First-principles data

* gas-phase reaction PtMe2(tmeda) → PtMe2 + tmeda, tmeda: tetramethylethylenediamine: CCSD(T)//PBE0-D3(BJ) (remark: not checked against measurements) reaction enthalpy for bond cleavage at 298 K 226.6 kJ/mol
* amorphous TiO$_2$ with 4.1×10¹⁴ OH/cm², inhibitor layer of butanethiol (bound by BuSH + OH* → C4H9S* + H2O), 1.46 nm² periodic slab model: rev-vdW-DF2//r2SCAN+rVV10 (remark: r2SCAN+rVV10 missed its lab check on layers' densities and losses; one patch of a glass that a learned potential made) mean reaction energy of the molecules added between 0 and 0.7 per nm² -0.13 eV, mean reaction energy of the molecules added between 0.7 and 1.4 per nm² 0.12 eV, mean reaction energy of the molecules added between 1.4 and 2 per nm² 0.04 eV
* reaction RuF2(CO)4(g) → RuF2(CO)3(g) + CO(g): ωB97M-V//ωB97X-D3(BJ) (remark: not checked against measurements) bond dissociation energy at 0 K 1.01 eV
* clean (111) surface of platinum, HfCl4 adsorbed on a full inhibitor layer of aniline (bound by aniline → aniline*; 1.8 per nm²), less one molecule per cell,, 1.67 nm² periodic slab model: transition-state theory on optB88-vdW//r2SCAN+rVV10 (remark: not checked against measurements; with estimated vibrations) Arrhenius activation energy of molecular desorption at 250 °C 2.30 eV, lg(k$_{des}$/s⁻¹), molecular desorption, T = 150 °C -10.2, lg(k$_{des}$/s⁻¹), molecular desorption, T = 250 °C -4.9, lg(k$_{des}$/s⁻¹), molecular desorption, T = 350 °C -1.4
* a-In–Ga–Zn–O with cation ratio In:Ga:Zn = 2:1:1, O atom (bonded to 3 In; 3.89 Å from the defect) at an O vacancy holding one H (charge -1; as H on metal; the missing O was bonded to 1 Ga and 2 Zn; nearest metals Zn at 1.6 Å, Ga at 1.6 Å, Zn at 2.2 Å, Zn at 2.6 Å and In at 3.3 Å): LAK on r2SCAN geometries (remark: such values missed their lab check; a learned potential made the glass; the structure isn't a minimum in HSE06; it may ionize in a larger cell; metals trap two of the electrons, and in HSE06 such forms are almost never as stable as charge +1) ¹⁷O C_Q 5.00 MHz
* H at the Σ3 symmetric tilt GB (coherent twin, plane (112), axis [1$\bar{1}$0]) in bcc Mo, interstitial solute, areal density 8.22 nm⁻²: LAK + Landauer transport (remark: the same calculation in r2SCAN missed its lab check on pure metals' clean boundaries; the functionals differ widely on the added resistance) increase in resistance-area product over the clean boundary 0.068 fΩ m², specific resistance 0.735 fΩ m², ⟨R⟩, average electron reflection probability 45.8 %, G/A (Landauer) 0.6237 ×10¹⁵ S/m²
* 4H-silicon carbide, oxygen–boron complex (O$_{i}$–B$_{C}$), 4H polytype, charge +2, spin 1/2, on the quasi-cubic site of C, about Cs symmetry, nucleus: B with 1 O at 1.32 Å and 2 Si at 1.96 Å, part of the defect and with the most spin: HSE06 (remark: in a test radical the isotropic part was over 25% off the all-electron value) boron-11 hyperfine tensor eigenvalue closest to zero 33.7 MHz, principal ¹¹B hyperfine coupling constant with the second-largest absolute value -47.2 MHz, largest-magnitude principal value of the ¹¹B hyperfine tensor -47.7 MHz, core-polarization contribution to the ¹¹B isotropic hyperfine coupling constant -35.0 MHz
* vacant O site near the boundary between non-crystalline La$_2$O$_3$ and non-crystalline HfO$_2$, interface 2, depth 3.5 Å into a-La$_2$O$_3$, 4 lanthanum neighbors: r²SCAN (remark: one site in one model; shallow levels aren't counted; a nearby site is lower; a lower state of another sort isn't counted; includes a wider rearrangement of the stack; a lower structure may be missing) energetically favored charge state with the Fermi level at the top of the valence band of amorphous La$_2$O$_3$ 2 e, defect charge state with the Fermi level at the conduction band edge of amorphous La$_2$O$_3$ 0.00 e
* rutile-phase TiO$_2$ containing 1 Be in place of Ti and 1 vacant O site per 8 formula units, stress-free P1 phase, most stable arrangement tested, ideal rutile frame with a ≤ b, single-domain state at fixed strain and 0 K: r2SCAN+rVV10 with PBEsol's Born charges and ε∞ (remark: this method missed its lab check; the cell is polar, so this may be a frozen ferroelectric's response; undoped rutile TiO2 comes out much too soft) smallest principal static dielectric constant ε$_s$,min 39.3, second-largest principal static dielectric constant 49.7, highest principal value of the static permittivity tensor 57.2
* gaseous V(NMe2)3, name: tris(dimethylamido)vanadium: binary-encounter-Bethe (BEB) theory on Hartree-Fock orbitals with an ωB97M-V threshold (remark: not checked against measurements; Hartree-Fock's electronic state may differ from DFT's) maximum total EI cross section 26.9 Å², position of the maximum in the electron ionisation cross-section 77 eV
* normal Si–Si bond in the vicinity of the Si$_{0.75}$Ge$_{0.25}$(001)/SiO$_2$ interface (Si$_{0.75}$Ge$_{0.25}$ at the in-plane lattice constant of Si), 1.6 Å deep in Si$_{0.75}$Ge$_{0.25}$ from interface 1, site coordinated by 1 O and 3 Si: HSE06 (remark: one site in one model; this method missed its lab check) isotropic 29Si hyperfine splitting constant of the atom bearing the most spin density, in the +1 charge state -278.3 MHz
* isolated neutral C–Pt atom pair, lowest-energy state found, with respect to the isolated atoms: scalar-relativistic ωB97M-V (remark: not checked against measurements) E$_{int}$ at R = 0.5 Å 723.6 eV, E$_{int}$ at R = 0.6 Å 404.4 eV, E$_{int}$ at R = 0.7 Å 226.9 eV
* Pt(CH$_3$)(CO)$_2$* on Si-terminated PtSi(011) (setting with b < a < c): RPBE//rev-vdW-DF2 (remark: the same calculation in rev-vdW-DF2 missed its lab check) E$_{form}$ using solid Pt and CH$_4$, H$_2$O and H$_2$ gases as references 4.65 eV
* formation of the SnHI⁺/H⁻ ion pair in electron collisions with free SnH$_2$I molecules: B2GP-PLYP-D3(BJ)//ωB97X-D3(BJ) (remark: not checked against measurements) thermochemical threshold at 0 K 9.64 eV
* LuRuB$_2$ (Pnma), r²SCAN geometry, b < a < c setting: HSE06 ρ₀λ product along a (constant mean free path approximation) 27.1 ×10⁻¹⁶ Ω m², ρ₀λ product along b (constant mean free path approximation) 24.5 ×10⁻¹⁶ Ω m², product of bulk resistivity and electron mean free path for current along c, with constant mean free path 25.1 ×10⁻¹⁶ Ω m², ρλ (constant λ, from direction-averaged σ) 25.5 ×10⁻¹⁶ Ω m²
* RhAl (rhodium aluminide) (Pm$\bar{3}$m), (110)-oriented surface, 16.8 Å thick slab, relaxed (1×1) surface cell, cleaved between planes 2.10 Å apart, both surfaces terminated by Rh and Al, Al atom 2.14 Å below the topmost atom: r²SCAN outward displacement from the ideal bulk position 0.03 Å, in-plane shift Δr$_∥$ from the bulk lattice site 0.00 Å, q$_{Bader}$ 2.08 e, minimum Al-Rh distance 2.477 Å
* isolated neutral Kr–Tl atom pair, lowest-energy state found, with respect to the isolated atoms: scalar-relativistic PBE0 (remark: not checked against measurements) E$_{int}$ at R = 0.8 Å 667.1 eV, E$_{int}$ at R = 0.9 Å 413.3 eV, E$_{int}$ at R = 1 Å 261.2 eV
* reaction Ru(dmbd)(CO)* → Ru(CO)* + dmbd* on Ru(10-15), dmbd: 2,3-dimethylbutadiene: RPBE//rev-vdW-DF2 (remark: this method puts whole depositions too far uphill) ΔE of reaction with adsorbates at infinite separation -0.50 eV
* aqueous reaction HOOCCOOH + Zn(OH)(OSn(OH)3)(H2O)2 → Sn(OH)3(OC(O)(C(O)(OH))) + Zn(OH)2(H2O)2, 1 M in pure H2O, no dissociation, no explicit solvent waters: PBE0-D3(BJ)/SMD//B3LYP-D4 (remark: checked against only a few measurements) Δ$_r$G(25 °C) -0.8 kJ/mol
* interstitial H in amorphous In-Ga-Zn oxide (In:Ga:Zn = 1:3:6), 154-atom sample no. 2: HSE06 (remark: a learned potential made the glass; not checked against measurements; the RPA puts such levels lower in energy) level depth E$_C$ − ε(+1/-1) with each charge at its own most stable site (charge -1 limited to the hydride form) -0.64 eV, (+1/-1) charge transition level below the conduction band minimum, between the most stable site of each charge state -0.40 eV
* gas-phase dissociative electron attachment e⁻ + AsH(iPr) → AsH + iPr⁻: CCSD(T)//ωB97X-D3(BJ) (remark: not checked against measurements) thermochemical threshold at 0 K 2.49 eV
* rutile TiO2 with 1 Ga for Ti and 1 P for Ti in 8 formula units, lowest arrangement found, stress-free, space group P1, the ideal rutile cell's axes a ≤ b: PBEsol (remark: not checked against measurements; functionals give different space groups; the cell is polar, so this may be a frozen ferroelectric's response; undoped rutile TiO2 comes out much too soft; includes local shifts around the defects) point-charge polarization with formal ionic charges 16.0 μC cm⁻²
* reaction MoCl* + H* → Mo* + HCl* on Mo/Si-terminated tetragonal MoSi2(110): optB88-vdW//rev-vdW-DF2 (remark: this method puts whole depositions too far uphill) ΔE of reaction with adsorbates at infinite separation 1.91 eV
* a-In–Ga–Zn–O with cation ratio In:Ga:Zn = 1:2:1, Ga atom (bonded to 5 O at 1.87 to 2.02 Å), pristine structure from quench run 4: r2SCAN with semicore states (remark: such values missed their lab check; a learned potential made the glass) quadrupole interaction constant C_Q of the ⁷¹Ga nucleus 12.8 MHz
* dimerized Ge(100)-(2×1) slab with one Ge–OH and one Ge–H bond per dimer (all Ge–OH on the same side of the row), band of the O-H stretch of OH bonded to Ge (one mode per cell) at the reacting site after the step O-H* + Hf(NEtMe)4 → O-Hf(NEtMe)3* + HNEtMe, slab model with a cell area of 1.3 nm²: PBEsol (remark: the product may have lower forms) harmonic vibrational wavenumber ν̃ 3600 cm^-1
* Ti substituting for Si at the coincidence interface of C54 TiSi2(001) with Ta-terminated WC-type TaN(0001), substituting for Si 1.0 Å from the interface plane, one antisite atom per 1.38 nm², matched at 7:19 surface cells, rotated by 4.2°, TaN strained by -1.2% and -1.8%, with a the shortest axis and c the longest: r²SCAN (remark: not checked against measurements; an idealized interface, with no sites tried inside the TaN; the host has moments that may be an artifact) energy change on moving the solute from a substitutional site in bulk TiSi$_2$ to the segregation site -0.83 eV
* β-gallium(III) oxide, gallium-site vacancy (VGa), charge 0, spin 1/2, on the Ga site with 4 O at a mean 1.84 Å, about C1 symmetry, nucleus: O with 1 O at 1.31 Å and 1 Ga at 1.99 Å, 1.31 Å from the atom with the most spin: DD-PBE0 on HSE06 geometries (remark: this charge is never the stable one) ¹⁷O A$_{iso}$ -39.2 MHz, uniaxial hyperfine constant b of the oxygen-17 nucleus (A∥ = a + 2b) -67.3 MHz, ¹⁷O C$_Q$ -13.8 MHz, ∫(ρ↑ − ρ↓) dV over the atom's Voronoi cell 0.373 electrons
* a-In–Ga–Zn–O with cation ratio In:Ga:Zn = 4:2:3, In atom (neighbours O at 2.09, 2.12, 2.21, 2.23 and 2.26 Å; H at 2.04 Å; nearest metal Ga at 3.01 Å; 2.04 Å from the defect) at interstitial H (charge 0; as H on metal; nearest metals Zn at 1.8 Å, In at 2.0 Å, Zn at 3.1 Å, In at 3.1 Å and Zn at 3.1 Å): HSE06 on r2SCAN geometries (remark: a learned potential made the glass; the structure isn't a minimum in HSE06; this form is never the stable one in HSE06) integrated s spin density within the atom's PAW sphere -0.002 electrons, p-orbital spin population in the atom's PAW sphere 0.015 electrons, on-site d spin population (PAW sphere) 0.017 electrons
* second intermediate in the aqueous cleavage of the Si-Si bond of SiH2F-SiH3 (a cluster model of silicon) by water, 3 further explicit waters, in pure water, associative path; at this point: with the bond broken and a new group on the center: B3LYP-D4/C-PCM Si–Si_LG distance (LG: leaving group) 4.121 Å, d(Si–O) of the new bond 1.624 Å, angle of the new bond relative to the bond to the leaving group 44 degrees
* gas-phase dissociative electron attachment e⁻ + ZrF(NMe2) → Zr(NMe2)⁻ + F: ωB97M-V//ωB97X-D3(BJ) (remark: not checked against measurements; a ground state's spin is unsure) thermochemical threshold at 0 K 6.18 eV
* AlH2(acac) adsorbed on Al/Ni-terminated NiAl(110), acac: acetylacetonate: detailed balance with unit sticking on optB88-vdW//rev-vdW-DF2 (remark: the same calculation in rev-vdW-DF2 missed its lab check on binding energies) log₁₀ of the desorption rate coefficient in s⁻¹ at 200 °C -1.1, log₁₀ of the desorption rate coefficient in s⁻¹ at 300 °C 2.2, log₁₀ of the desorption rate coefficient in s⁻¹ at 400 °C 4.5
* isolated neutral V–Cd atom pair, most stable electronic state found within the spin-unrestricted approach: scalar-relativistic r2SCAN ⟨S²⟩ at 1.2 Å 3.77, ⟨S²⟩ at 1.3 Å 8.76, ⟨S²⟩ at 1.4 Å 8.76, ⟨S²⟩ at 1.5 Å 8.76, ⟨S²⟩ at 1.6 Å 8.76, ⟨S²⟩ at 1.8 Å 8.76